{"compound": "tetragonal ordered FeGa0.2Al0.8", "space_group": "P4/mmm", "method": "DFT-r2SCAN", "energy gain ΔE of the spin-spiral (SS) state vs. the lowest collinear state [meV per magnetic atom]": 0.0, "fractional lowering of the spin-twist energy by competing exchange [%]": 55, "departure from collinearity between the closest mutually rotated neighbouring moments in the spiral [deg]": 0.00, "twist rate of the spin spiral [° per nm]": 0}
{"compound": "monoclinic SrMnGe2O6", "space_group": "C2/c", "method": "r²SCAN+U", "energy gain ΔE of the spin-spiral (SS) state vs. the lowest collinear state [meV per magnetic atom]": 0.0, "fractional lowering of the spin-twist energy by competing exchange [%]": 0.00, "departure from collinearity between the closest mutually rotated neighbouring moments in the spiral [deg]": 0.00, "twist rate of the spin spiral [° per nm]": 0}
{"compound": "Al2VO4", "space_group": "Cmcm", "method": "r²SCAN+U", "energy gain ΔE of the spin-spiral (SS) state vs. the lowest collinear state [meV per magnetic atom]": 5.8, "departure from collinearity between the closest mutually rotated neighbouring moments in the spiral [deg]": 37}
{"compound": "rhombohedral Fe2WO6", "space_group": "R3m", "method": "r²SCAN+U", "energy gain ΔE of the spin-spiral (SS) state vs. the lowest collinear state [meV per magnetic atom]": 12.8, "twist rate of the spin spiral [° per nm]": 358, "spin-spiral period length 2π/q [Å]": 10, "departure from collinearity between the closest mutually rotated neighbouring moments in the spiral [deg]": 61}
{"compound": "trigonal Li6MnV2O6", "space_group": "P-3m1", "method": "r²SCAN+U", "energy gain ΔE of the spin-spiral (SS) state vs. the lowest collinear state [meV per magnetic atom]": 8.9, "twist rate of the spin spiral [° per nm]": 775, "spin-spiral period length 2π/q [Å]": 5, "departure from collinearity between the closest mutually rotated neighbouring moments in the spiral [deg]": 60}
{"compound": "Re2FeB6", "space_group": "P63/mmc", "method": "DFT-r2SCAN", "energy gain ΔE of the spin-spiral (SS) state vs. the lowest collinear state [meV per magnetic atom]": 0.0, "twist rate of the spin spiral [° per nm]": 0, "departure from collinearity between the closest mutually rotated neighbouring moments in the spiral [deg]": 0.00}
{"compound": "tetragonal ordered CoGa0.5Al0.5", "space_group": "P4/mmm", "method": "DFT-r2SCAN", "energy gain ΔE of the spin-spiral (SS) state vs. the lowest collinear state [meV per magnetic atom]": 0.0, "departure from collinearity between the closest mutually rotated neighbouring moments in the spiral [deg]": 0.00, "twist rate of the spin spiral [° per nm]": 0}
{"compound": "orthorhombic ZnNiTiO(PO4)2", "space_group": "Pnma", "method": "r²SCAN+U", "energy gain ΔE of the spin-spiral (SS) state vs. the lowest collinear state [meV per magnetic atom]": 0.0, "departure from collinearity between the closest mutually rotated neighbouring moments in the spiral [deg]": 0.00, "twist rate of the spin spiral [° per nm]": 0}
{"compound": "Re3FeIr2", "space_group": "P-6m2", "method": "DFT-r2SCAN", "energy gain ΔE of the spin-spiral (SS) state vs. the lowest collinear state [meV per magnetic atom]": 0.0, "twist rate of the spin spiral [° per nm]": 0, "departure from collinearity between the closest mutually rotated neighbouring moments in the spiral [deg]": 0.00}
{"compound": "Zn2Co3O8", "space_group": "P63mc", "method": "r²SCAN+U", "energy gain ΔE of the spin-spiral (SS) state vs. the lowest collinear state [meV per magnetic atom]": 0.2}
{"compound": "monoclinic FeCoAs2", "space_group": "P21/m", "method": "DFT-r2SCAN", "energy gain ΔE of the spin-spiral (SS) state vs. the lowest collinear state [meV per magnetic atom]": 0.0, "twist rate of the spin spiral [° per nm]": 0, "departure from collinearity between the closest mutually rotated neighbouring moments in the spiral [deg]": 0.00}
{"compound": "Ag4CdFe2SnO8", "space_group": "C2/m", "method": "DFT-r2SCAN", "energy gain ΔE of the spin-spiral (SS) state vs. the lowest collinear state [meV per magnetic atom]": 0.0, "fractional lowering of the spin-twist energy by competing exchange [%]": 40, "departure from collinearity between the closest mutually rotated neighbouring moments in the spiral [deg]": 0.00, "twist rate of the spin spiral [° per nm]": 0}
{"compound": "hexagonal HgNiO2", "space_group": "P63/mmc", "method": "r²SCAN+U", "energy gain ΔE of the spin-spiral (SS) state vs. the lowest collinear state [meV per magnetic atom]": 0.7, "twist rate of the spin spiral [° per nm]": 760, "spin-spiral period length 2π/q [Å]": 5, "departure from collinearity between the closest mutually rotated neighbouring moments in the spiral [deg]": 60}
{"compound": "monoclinic CaMnZnP2", "space_group": "P21/m", "method": "DFT-r2SCAN", "energy gain ΔE of the spin-spiral (SS) state vs. the lowest collinear state [meV per magnetic atom]": 4.9, "spin-spiral period length 2π/q [Å]": 20, "departure from collinearity between the closest mutually rotated neighbouring moments in the spiral [deg]": 36, "twist rate of the spin spiral [° per nm]": 176}
{"compound": "Y2Cu2O5", "space_group": "Pmmn", "method": "r²SCAN+U", "energy gain ΔE of the spin-spiral (SS) state vs. the lowest collinear state [meV per magnetic atom]": 0.0, "twist rate of the spin spiral [° per nm]": 0, "departure from collinearity between the closest mutually rotated neighbouring moments in the spiral [deg]": 0.00, "fractional lowering of the spin-twist energy by competing exchange [%]": 35}
{"compound": "orthorhombic MnPdAs", "space_group": "Pnma", "method": "DFT-r2SCAN", "energy gain ΔE of the spin-spiral (SS) state vs. the lowest collinear state [meV per magnetic atom]": 0.0, "twist rate of the spin spiral [° per nm]": 0, "departure from collinearity between the closest mutually rotated neighbouring moments in the spiral [deg]": 0.00}
{"compound": "Mg3VO4", "space_group": "R-3m", "method": "r²SCAN+U", "energy gain ΔE of the spin-spiral (SS) state vs. the lowest collinear state [meV per magnetic atom]": 10.0, "twist rate of the spin spiral [° per nm]": 403, "spin-spiral period length 2π/q [Å]": 9, "departure from collinearity between the closest mutually rotated neighbouring moments in the spiral [deg]": 60}
{"compound": "orthorhombic RbCuPdF5", "space_group": "Imma", "method": "r²SCAN+U", "energy gain ΔE of the spin-spiral (SS) state vs. the lowest collinear state [meV per magnetic atom]": 0.0, "departure from collinearity between the closest mutually rotated neighbouring moments in the spiral [deg]": 0.00, "twist rate of the spin spiral [° per nm]": 0}
{"compound": "monoclinic tungsten pentoxide", "space_group": "C2/c", "method": "r²SCAN+U", "energy gain ΔE of the spin-spiral (SS) state vs. the lowest collinear state [meV per magnetic atom]": 0.0, "twist rate of the spin spiral [° per nm]": 0, "departure from collinearity between the closest mutually rotated neighbouring moments in the spiral [deg]": 0.00, "fractional lowering of the spin-twist energy by competing exchange [%]": 0.00}
{"compound": "CuFeGaRhO5", "space_group": "P3m1", "method": "r²SCAN+U+rVV10", "energy gain ΔE of the spin-spiral (SS) state vs. the lowest collinear state [meV per magnetic atom]": 0.2}
{"compound": "rhombohedral TlFeO3", "space_group": "R3m", "method": "DFT-r2SCAN", "energy gain ΔE of the spin-spiral (SS) state vs. the lowest collinear state [meV per magnetic atom]": 5.5, "twist rate of the spin spiral [° per nm]": 345, "spin-spiral period length 2π/q [Å]": 10, "departure from collinearity between the closest mutually rotated neighbouring moments in the spiral [deg]": 63}
{"compound": "monoclinic Mg7V5O12", "space_group": "Cm", "method": "r²SCAN+U", "energy gain ΔE of the spin-spiral (SS) state vs. the lowest collinear state [meV per magnetic atom]": 3.7, "twist rate of the spin spiral [° per nm]": 354, "spin-spiral period length 2π/q [Å]": 10, "departure from collinearity between the closest mutually rotated neighbouring moments in the spiral [deg]": 80}
{"compound": "orthorhombic HfWO4", "space_group": "Pmc21", "method": "r²SCAN+U", "energy gain ΔE of the spin-spiral (SS) state vs. the lowest collinear state [meV per magnetic atom]": 0.0, "twist rate of the spin spiral [° per nm]": 0, "departure from collinearity between the closest mutually rotated neighbouring moments in the spiral [deg]": 0.00}
{"compound": "monoclinic NaCaGd2Y3O5Br2Cl4", "space_group": "Cm", "method": "DFT-r2SCAN", "energy gain ΔE of the spin-spiral (SS) state vs. the lowest collinear state [meV per magnetic atom]": 3.3, "twist rate of the spin spiral [° per nm]": 232, "spin-spiral period length 2π/q [Å]": 16, "departure from collinearity between the closest mutually rotated neighbouring moments in the spiral [deg]": 89}
{"compound": "K2MnBr4Cl2", "space_group": "C2/m", "method": "r²SCAN+U+rVV10", "energy gain ΔE of the spin-spiral (SS) state vs. the lowest collinear state [meV per magnetic atom]": 0.0, "departure from collinearity between the closest mutually rotated neighbouring moments in the spiral [deg]": 0.00, "twist rate of the spin spiral [° per nm]": 0}
{"compound": "monoclinic Lu4FeSbO10", "space_group": "P21/c", "method": "r²SCAN+U", "energy gain ΔE of the spin-spiral (SS) state vs. the lowest collinear state [meV per magnetic atom]": 0.0, "departure from collinearity between the closest mutually rotated neighbouring moments in the spiral [deg]": 0.00, "twist rate of the spin spiral [° per nm]": 0}
{"compound": "ZnCoO2", "space_group": "P-4m2", "method": "r²SCAN+U", "energy gain ΔE of the spin-spiral (SS) state vs. the lowest collinear state [meV per magnetic atom]": 0.0, "fractional lowering of the spin-twist energy by competing exchange [%]": 15, "departure from collinearity between the closest mutually rotated neighbouring moments in the spiral [deg]": 0.00, "twist rate of the spin spiral [° per nm]": 0}
{"compound": "hexagonal CuFeRh2O5", "space_group": "P63/mmc", "method": "r²SCAN+U", "energy gain ΔE of the spin-spiral (SS) state vs. the lowest collinear state [meV per magnetic atom]": 18.0, "spin-spiral period length 2π/q [Å]": 5, "departure from collinearity between the closest mutually rotated neighbouring moments in the spiral [deg]": 60, "twist rate of the spin spiral [° per nm]": 755}
{"compound": "orthorhombic Sr2RhO5", "space_group": "P212121", "method": "DFT-r2SCAN", "energy gain ΔE of the spin-spiral (SS) state vs. the lowest collinear state [meV per magnetic atom]": 2.0, "departure from collinearity between the closest mutually rotated neighbouring moments in the spiral [deg]": 62}
{"compound": "rhombohedral Li12MnO7", "space_group": "R-3m", "method": "r²SCAN+U", "energy gain ΔE of the spin-spiral (SS) state vs. the lowest collinear state [meV per magnetic atom]": 0.7, "spin-spiral period length 2π/q [Å]": 10, "departure from collinearity between the closest mutually rotated neighbouring moments in the spiral [deg]": 60, "twist rate of the spin spiral [° per nm]": 373}
{"compound": "hexagonal Sr3MnAsF5", "space_group": "P63mc", "method": "r²SCAN+U", "energy gain ΔE of the spin-spiral (SS) state vs. the lowest collinear state [meV per magnetic atom]": 7.7, "twist rate of the spin spiral [° per nm]": 572, "spin-spiral period length 2π/q [Å]": 6, "departure from collinearity between the closest mutually rotated neighbouring moments in the spiral [deg]": 60}
{"compound": "RaRuO4", "space_group": "I41/amd", "method": "DFT-r2SCAN", "energy gain ΔE of the spin-spiral (SS) state vs. the lowest collinear state [meV per magnetic atom]": 1.3, "twist rate of the spin spiral [° per nm]": 333, "spin-spiral period length 2π/q [Å]": 11, "departure from collinearity between the closest mutually rotated neighbouring moments in the spiral [deg]": 66}